- InAs/GaAs1−xSbx (x = 0.3125) interface, coherently strained to (001)-oriented InP: HSE06 + SOC electron barrier from the first layer into the second 0.484 eV, hole barrier from the first layer into the second -0.175 eV, computed first layer's gap 0.319 eV, computed second layer's gap 0.628 eV
- InxGa1−xSb (x = 0.0625)/InAs interface, coherently strained to (110)-oriented GaSb: HSE06 + SOC electron barrier from the first layer into the second -0.882 eV, hole barrier from the first layer into the second 0.626 eV, computed first layer's gap 0.510 eV, computed second layer's gap 0.253 eV
- AlAs0.75Sb0.25/Al0.3125Ga0.6875As0.9375Sb0.0625 on AlAs(001): HSE06 + SOC electron barrier from the first layer into the second 0.152 eV, hole barrier from the first layer into the second -0.035 eV, computed first layer's gap 1.430 eV, computed second layer's gap 1.547 eV
- β-(InxGa1−x)2O3 (x = 0.125)/β-AlxIn1−xGaO3 (x = 0.75) interface, coherently strained to (010)-oriented β-Al0.75In0.25GaO3: a dielectric-dependent hybrid + SOC electron barrier from the first layer into the second 0.737 eV, computed first layer's gap 4.841 eV, computed second layer's gap 5.548 eV
- AlxGa1−xN (x = 0.9375)/In0.125Al0.625Ga0.25N interface, coherently strained to (10−10)-oriented AlN: HSE06 + SOC electron barrier from the first layer into the second -0.920 eV, computed first layer's gap 5.458 eV, computed second layer's gap 3.983 eV
- GaAs0.1875P0.75Sb0.0625/InxGa1−xAs (x = 0.25) interface, coherently strained to (001)-oriented GaAs: HSE06 + SOC electron barrier from the first layer into the second -0.415 eV, hole barrier from the first layer into the second -0.216 eV, computed first layer's gap 1.580 eV, computed second layer's gap 0.950 eV
- SrZrO3/LaLuO3 interface, coherently strained to (001)-oriented LaLuO3: a dielectric-dependent hybrid + SOC (remark: this method failed a lab check: barrier for electrons) electron barrier from the first layer into the second 1.525 eV
- AlAs1−xPx (x = 0.3125)/InxAl1−xP (x = 0.625) interface, coherently strained to (110)-oriented GaAs: HSE06 + SOC electron barrier from the first layer into the second 0.153 eV, hole barrier from the first layer into the second -0.058 eV, computed first layer's gap 1.983 eV, computed second layer's gap 2.078 eV